First-principles data

compound	case	theory	remark	result
InSb (F-43m) with Si on 1.56% of the In sites (2.3×10²⁰ cm⁻³)	periodic array of neutral dopants, at the undoped r2SCAN+rVV10 lattice, no spin-orbit coupling	r²SCAN	not checked against measurements	rigid-band EF − E_CBM of the pure host at equal electron concentration 0.842 eV; rigid-band DOS at EF of the host at the same n-type carrier concentration 1.9e+21 per eV per cm³
CdTe:Al (F-43m, N_Al = 9.0×10²⁰ cm⁻³, 6.25% of Cd sites)	neutral dopants in a periodic supercell, lattice constants fixed at the undoped r2SCAN+rVV10 values, without SOC	LAK on r2SCAN geometries	not checked against measurements	rigid-band EF − E_CBM of the pure host at equal electron concentration 1.097 eV; rigid-band DOS at EF of the host at the same n-type carrier concentration 5e+21 per eV per cm³
I-doped wurtzite CdSe (P6₃mc) with 6.25% of the Se sites replaced by I (1.1×10²¹ cm⁻³)	neutral dopants in a periodic supercell, lattice constants fixed at the undoped r2SCAN+rVV10 values, without SOC	LAK on r2SCAN geometries	not checked against measurements	rigid-band EF − E_CBM of the pure host at equal electron concentration 1.420 eV; rigid-band DOS at EF of the host at the same n-type carrier concentration 2.1e+21 per eV per cm³
P-substituted ZnO (P63mc, Zn-site dopant fraction 6.25%, dopant concentration 2.6×10²¹ cm⁻³)	periodic charge-neutral dopants, lattice of the undoped crystal from r2SCAN, site point group m, no spin-orbit coupling	r²SCAN	not checked against measurements; the Fermi level is uncertain	εF − εc 1.246 eV
wz-CdS (P6_3mc) with 1.39% Cl substitution on the S sublattice, 2.8×10²⁰ cm⁻³	neutral dopants in a periodic supercell, lattice constants fixed at the undoped r2SCAN+rVV10 values, without SOC	TASK on r2SCAN geometries	not checked against measurements	εF − εc 0.566 eV
R3m InGaZnO4 with H substituted for 1% of the O atoms (4.9×10²⁰ cm⁻³)	Ga and Zn each in their own layers, supercell of neutral dopants, dopant site with 1 Ga and 3 Zn nearest neighbors, lattice constants from undoped r2SCAN, SOC not included	r²SCAN	not checked against measurements	rigid-band EF − E_CBM of the pure host at equal electron concentration 0.788 eV; rigid-band DOS at EF of the host at the same n-type carrier concentration 1.1e+21 per eV per cm³
Zn2SnO4 (P4122) with Mo on 12.5% of the Zn sites (3.1×10²¹ cm⁻³)	periodic array of neutral dopants, site beside 6 O, at the undoped r2SCAN lattice, no spin-orbit coupling	HSE06 on r2SCAN geometries	not checked against measurements	height of the Fermi level above the conduction band bottom in the undoped crystal with the same free-electron density and a uniform neutralising background 2.056 eV
diamond (Fd-3m) with Sb on 0.781% of the C sites (1.4×10²¹ cm⁻³)	periodic array of neutral dopants, at the undoped r2SCAN lattice, no spin-orbit coupling	HSE06 on r2SCAN geometries	not checked against measurements	height of the Fermi level above the conduction band bottom in the undoped crystal with the same free-electron density and a uniform neutralising background 0.287 eV
Zr-substituted GaN (P63mc, Ga-site dopant fraction 2.78%, dopant concentration 1.2×10²¹ cm⁻³)	periodic dopants in charge state q = 0, undoped lattice parameters from r2SCAN, w/o SOC	r²SCAN	not checked against measurements	rigid-band EF − E_CBM of the pure host at equal electron concentration 1.338 eV; rigid-band DOS at EF of the host at the same n-type carrier concentration 2e+21 per eV per cm³
InGaZnO4 (R3m) with Nb on 6.25% of the In sites (7.7×10²⁰ cm⁻³)	crystal with Ga and Zn in separate layers, periodic array of neutral dopants, at the undoped r2SCAN lattice, site symmetry 3m, no spin-orbit coupling	TASK on r2SCAN geometries	not checked against measurements; another form is close in energy, and other methods may prefer it; the band is ill-defined, so it's taken as rigid; dopant states pin the Fermi level, so the carrier count is an estimate	εF − εc 0.822 eV
cubic SrTiO3 (Pm-3m) doped with Ta on 3.7% of the Ti sites (6.2×10²⁰ cm⁻³)	periodic dopants in charge state q = 0, undoped lattice parameters from r2SCAN, w/o SOC	r²SCAN	not checked against measurements; forms that distort the whole host were lower	rigid-band EF − E_CBM of the pure host at equal electron concentration 0.112 eV; rigid-band DOS at EF of the host at the same n-type carrier concentration 9.3e+21 per eV per cm³
W:MgZnO2 (Pmc2₁) at [W] = 6.6×10²⁰ cm⁻³, i.e. 3.12% of the Mg sites	ordered alloy host, neutral dopants in a periodic supercell, lattice fixed at undoped r2SCAN values, Cs site, without spin-orbit coupling	TASK on r2SCAN geometries	not checked against measurements; another form is close in energy, and other methods may prefer it	εF − εc 0.607 eV
wz-CdS (P6_3mc) with 1.39% Ga substitution on the Cd sublattice, 2.8×10²⁰ cm⁻³	neutral dopants in a periodic supercell, lattice constants fixed at the undoped r2SCAN+rVV10 values, without SOC	TASK on r2SCAN geometries	not checked against measurements	rigid-band EF − E_CBM of the pure host at equal electron concentration 0.571 eV; rigid-band DOS at EF of the host at the same n-type carrier concentration 8.9e+20 per eV per cm³
Si-doped α-Ga2O3 (R-3c) with 6.25% of the Ga sites substituted (2.6×10²¹ cm⁻³)	periodic dopants in charge state q = 0, undoped lattice parameters from r2SCAN, w/o SOC	HSE06 on r2SCAN geometries	not checked against measurements	height of the Fermi level above the conduction band bottom in the undoped crystal with the same free-electron density and a uniform neutralising background 1.926 eV
Re-doped 2H-MoS2 (P63/mmc) with 4.17% of Mo sites substituted (7.7×10²⁰ cm⁻³)	ordered uncharged dopants in a bulk layered crystal, r2SCAN+rVV10-optimized lattice of the undoped material, spin-orbit effects ignored	HSE06 on r2SCAN+rVV10 geometries	not checked against measurements	rigid-band EF − E_CBM of the pure host at equal electron concentration 0.083 eV; rigid-band DOS at EF of the host at the same n-type carrier concentration 1.2e+22 per eV per cm³
GaSb:Ge (F-43m, N_Ge = 5.5×10²⁰ cm⁻³, 3.12% of Ga sites)	neutral dopants in a periodic supercell, lattice constants fixed at the undoped r2SCAN+rVV10 values, without SOC	TASK on r2SCAN geometries	not checked against measurements	rigid-band EF − E_CBM of the pure host at equal electron concentration 0.546 eV; rigid-band DOS at EF of the host at the same n-type carrier concentration 2.8e+21 per eV per cm³
H-doped cubic SrTiO3 (Pm-3m) with 2.08% of the O sites substituted (1.0×10²¹ cm⁻³)	periodic dopants in charge state q = 0, undoped lattice parameters from r2SCAN, w/o SOC	HSE06 on r2SCAN geometries	not checked against measurements	rigid-band EF − E_CBM of the pure host at equal electron concentration 0.167 eV; rigid-band DOS at EF of the host at the same n-type carrier concentration 1.1e+22 per eV per cm³
CdTe (F-43m) with Cl on 3.12% of the Te sites (4.5×10²⁰ cm⁻³)	periodic array of neutral dopants, at the undoped r2SCAN+rVV10 lattice, no spin-orbit coupling	HSE06 on r2SCAN geometries	not checked against measurements; the sampled k-points may miss some valleys	height of the Fermi level above the conduction band bottom in the undoped crystal with the same free-electron density and a uniform neutralising background 1.051 eV
GaP (F-43m) with Te on 3.12% of the P sites (7.7×10²⁰ cm⁻³)	periodic array of neutral dopants, at the undoped r2SCAN lattice, no spin-orbit coupling	LAK on r2SCAN geometries	not checked against measurements; the sampled k-points may miss some valleys	εF − εc 0.213 eV
O-substituted AlN (P63mc, N-site dopant fraction 2.78%, dopant concentration 1.3×10²¹ cm⁻³)	periodic dopants in charge state q = 0, undoped lattice parameters from r2SCAN, w/o SOC	r²SCAN	not checked against measurements	rigid-band EF − E_CBM of the pure host at equal electron concentration 0.860 eV; rigid-band DOS at EF of the host at the same n-type carrier concentration 8.8e+21 per eV per cm³
InAlP2 (P-4m2) with Te on 1.56% of the P sites (3.4×10²⁰ cm⁻³)	ordered alloy, periodic array of neutral dopants, at the undoped r2SCAN lattice, no spin-orbit coupling	r²SCAN	not checked against measurements	rigid-band EF − E_CBM of the pure host at equal electron concentration 0.182 eV; rigid-band DOS at EF of the host at the same n-type carrier concentration 3.5e+21 per eV per cm³
monoclinic β-Ga2O3 (C2/m) with 8.33% of the Ga atoms replaced by Ta (3.2×10²¹ cm⁻³)	neutral impurity under periodic boundary conditions, site surrounded by 6 O, site-symmetry group m (Cs), cell held at the undoped r2SCAN lattice, without spin-orbit coupling	TASK on r2SCAN geometries	not checked against measurements; dopant states pin the Fermi level, so the carrier count is an estimate	rigid-band EF − E_CBM of the pure host at equal electron concentration 1.135 eV; rigid-band DOS at EF of the host at the same n-type carrier concentration 2.1e+21 per eV per cm³
R3m-phase InGaZnO4 doped on the Ga site at Ta/(Ta + Ga) = 11.1 at.% (1.4×10²¹ Ta atoms/cm³)	crystalline, Ga and Zn in distinct layers, ordered neutral dopants, lattice constants fixed at pristine r2SCAN values, dopant site symmetry m, SOC neglected	HSE06 on r2SCAN geometries	not checked against measurements; another form is close in energy, and other methods may prefer it	height of the Fermi level above the conduction band bottom in the undoped crystal with the same free-electron density and a uniform neutralising background 2.001 eV
AlAs (F-43m) with 6.25% of the As atoms replaced by Se (1.4×10²¹ cm⁻³)	periodic dopants in charge state q = 0, undoped lattice parameters from r2SCAN, w/o SOC	LAK on r2SCAN geometries	not checked against measurements	rigid-band EF − E_CBM of the pure host at equal electron concentration 0.445 eV; rigid-band DOS at EF of the host at the same n-type carrier concentration 5.6e+21 per eV per cm³